DFT results

formula; space group; functional; ΔH_mix relative to RbGeCl3 (P21/m) and CsGeCl3 (P21/m) [meV atom⁻¹]
CsRbGe2Cl6; Pm; PBEsol; 1.876